{"formula": "cubic Laves phase YAl₂", "case": "silicon-for-aluminum substitution, sublattice concentration 1/16", "xc": "DFT-LDA", "DOS near EF (about ±0.4 eV) [states/eV per atom]": 0.473}
{"formula": "trigonal Nb1 S3 Se1 Sn1", "sg": "P3m1", "xc": "PBE+D3(BJ)", "DOS near EF (about ±0.4 eV) [states/eV per atom]": 0.379, "GH [GPa]": 27.03, "aggregate Young's modulus Y (VRH) [GPa]": 66.72, "stiffness matrix element C11 [GPa]": 135.9, "stiffness matrix element C12 [GPa]": 32.87, "stiffness matrix element C13 [GPa]": 13.28}
{"formula": "CaCuP", "sg": "P63/mmc", "case": "Zn substituting for Cu, 1 in 8", "xc": "DFT (PBE)", "remark": "doubtful", "DOS near EF (about ±0.4 eV) [states/eV per atom]": 0.233}
{"formula": "B8 AlAs", "case": "neutral interstitial aluminum, calculated in a cell of 72 atoms", "xc": "MS2", "DOS near EF (about ±0.4 eV) [states/eV per atom]": 0.130}
{"formula": "Pt", "case": "gold substitutional, sublattice concentration 1/27", "xc": "LAK", "remark": "doubtful", "DOS near EF (about ±0.4 eV) [states/eV per atom]": 1.469}
{"formula": "Ge3C2S2", "sg": "P3", "xc": "optB88-vdW", "DOS near EF (about ±0.4 eV) [states/eV per atom]": 0.177}
{"formula": "trigonal Nb1 S1 Se3 W1", "sg": "P3m1", "case": "neutral vacancy on the selenium sublattice (site 2 of 3), calculated in a cell of 24 atoms", "xc": "rev-vdW-DF2", "DOS near EF (about ±0.4 eV) [states/eV per atom]": 0.474}
{"formula": "Si2CGe", "sg": "P3m1", "case": "As substituting for C, 1 in 9", "xc": "RPBE", "DOS near EF (about ±0.4 eV) [states/eV per atom]": 0.212}
{"formula": "tantalum tungsten sulfide TaWS₄", "case": "chlorine-for-sulfur substitution (next to 1 Ta and 2 W) in a sheet, x_Cl = 4.17%", "xc": "revPBE", "DOS near EF (about ±0.4 eV) [states/eV per atom]": 0.358}
{"formula": "Sr2CuO2Br2", "sg": "I4/mmm", "case": "S substituting for Br, 1 in 10", "xc": "optB88-vdW", "DOS near EF (about ±0.4 eV) [states/eV per atom]": 0.192}
{"formula": "tetragonal strontium copper tungsten oxide Sr₂CuWO₆", "sg": "I4/m", "xc": "DFT (PBE)", "remark": "doubtful", "DOS near EF (about ±0.4 eV) [states/eV per atom]": 0.131, "spin polarization near the Fermi level [%]": -37.42}
{"formula": "ScAl3", "sg": "P4/mmm", "case": "Ge substituting for Al (site 1 of 2), under -1.5% of biaxial strain in the (001) plane, 8.33% Ge", "xc": "DFT-LDA", "DOS near EF (about ±0.4 eV) [states/eV per atom]": 0.328}
{"formula": "orthorhombic NbW₃ intermetallic", "sg": "Cmmm", "case": "neutral tungsten antisite on the niobium site, calculated in a cell of 36 atoms", "xc": "DFT (PBEsol)", "DOS near EF (about ±0.4 eV) [states/eV per atom]": 0.449}
{"formula": "monoclinic C7 Ge1 Si8", "sg": "Pm", "case": "phosphorus-for-silicon substitution (site 8 of 8), x_P = 12.5%", "xc": "rSCAN", "remark": "doubtful", "DOS near EF (about ±0.4 eV) [states/eV per atom]": 0.150}
{"formula": "Ca2Cu6P5", "sg": "Fmmm", "xc": "r2SCAN meta-GGA", "DOS near EF (about ±0.4 eV) [states/eV per atom]": 0.192}
{"formula": "hexagonal Mo1 S2 Ta1 Te2", "sg": "P6̄m2", "xc": "r2SCAN meta-GGA", "DOS near EF (about ±0.4 eV) [states/eV per atom]": 0.542}
{"formula": "antiperovskite Sc₃InN", "xc": "DFT (PBE)", "DOS near EF (about ±0.4 eV) [states/eV per atom]": 0.463, "GH [GPa]": 82.06, "aggregate Young's modulus Y (VRH) [GPa]": 195.6, "stiffness matrix element C11 [GPa]": 211.4, "stiffness matrix element C12 [GPa]": 53.07, "stiffness matrix element C44 [GPa]": 84.05}
{"formula": "trigonal hafnium zirconium carbide Hf₂ZrC₃", "sg": "P3̄m1", "xc": "r²SCAN+SOC", "DOS near EF (about ±0.4 eV) [states/eV per atom]": 0.122}
{"formula": "tetragonal NiCuAl₂ intermetallic", "sg": "P4/mmm", "case": "neutral vacancy on the copper sublattice, calculated in a cell of 32 atoms", "xc": "PW91", "DOS near EF (about ±0.4 eV) [states/eV per atom]": 0.268}
{"formula": "orthorhombic Ir₂PtCu₂Al₃ intermetallic", "sg": "Cmm2", "xc": "r2SCAN meta-GGA", "DOS near EF (about ±0.4 eV) [states/eV per atom]": 0.337}
{"formula": "monoclinic C2 Hf4 N3 Ti1", "sg": "Cm", "case": "tantalum-for-hafnium substitution (site 2 of 4), sublattice concentration 1/12", "xc": "r2SCAN meta-GGA", "DOS near EF (about ±0.4 eV) [states/eV per atom]": 0.251}
{"formula": "C14 Laves phase TiFe₂", "case": "manganese-for-titanium substitution, x_Mn = 25%", "xc": "DFT (PBE)", "remark": "doubtful", "DOS near EF (about ±0.4 eV) [states/eV per atom]": 1.015, "spin polarization near the Fermi level [%]": -0.85, "total spin moment per cell [μ_B]": 14.15, "highest spin moment of any atom [μ_B]": 3.168}
{"formula": "ScFe2", "sg": "Fd-3m", "case": "Mg substituting for Sc, 1 in 8", "xc": "DFT (PBEsol)", "DOS near EF (about ±0.4 eV) [states/eV per atom]": 0.868, "spin polarization near the Fermi level [%]": 1.14, "total spin moment per cell [μ_B]": 20.53, "highest spin moment of any atom [μ_B]": 1.593}
{"formula": "cubic LiPtAl₂ intermetallic", "sg": "Fm3̄m", "case": "neutral vacancy on the aluminum sublattice, calculated in a cell of 32 atoms", "xc": "r2SCAN meta-GGA", "DOS near EF (about ±0.4 eV) [states/eV per atom]": 0.269}
{"formula": "Li2MgBi", "sg": "P4/mmm", "case": "In substituting for Bi, 1 in 8", "xc": "DFT (PBE)", "remark": "doubtful", "DOS near EF (about ±0.4 eV) [states/eV per atom]": 0.309}
{"formula": "monoclinic hafnium tin sulfide HfSnS₄", "sg": "C2/m", "xc": "PW91", "DOS near EF (about ±0.4 eV) [states/eV per atom]": 0.105}
{"formula": "tetragonal copper iron antimonide Cu₃FeSb₂", "sg": "P4mm", "xc": "WC", "DOS near EF (about ±0.4 eV) [states/eV per atom]": 0.600, "spin polarization near the Fermi level [%]": -45.96, "highest spin moment of any atom [μ_B]": 2.787}
{"formula": "monoclinic Hf3 S1 Se3 Te4 Zr1", "sg": "Cm", "xc": "DFT-LDA", "DOS near EF (about ±0.4 eV) [states/eV per atom]": 0.235}
{"formula": "tetragonal lithium cobalt chloride Li₆CoCl₈", "sg": "I4/mmm", "case": "magnesium-for-lithium substitution, sublattice concentration 1/12", "xc": "DFT (PBE)", "remark": "doubtful", "DOS near EF (about ±0.4 eV) [states/eV per atom]": 0.175, "spin polarization near the Fermi level [%]": -100}
{"formula": "B2 CaTl", "xc": "DFT (PBE)", "DOS near EF (about ±0.4 eV) [states/eV per atom]": 0.513}
{"formula": "tetragonal MnCoGa₂ intermetallic", "sg": "I4/mmm", "case": "neutral manganese antisite on the cobalt site, calculated in a cell of 32 atoms", "xc": "DFT (PBEsol)", "DOS near EF (about ±0.4 eV) [states/eV per atom]": 0.693, "spin polarization near the Fermi level [%]": -1.28, "total spin moment per cell [μ_B]": 0.881, "highest spin moment of any atom [μ_B]": 2.554}
{"formula": "orthorhombic Nb1 S2 Se2 W1", "sg": "Pmm2", "case": "chlorine-for-selenium substitution (next to 1 Nb and 2 W), x_Cl = 25%", "xc": "r²SCAN+rVV10", "remark": "doubtful", "DOS near EF (about ±0.4 eV) [states/eV per atom]": 0.242}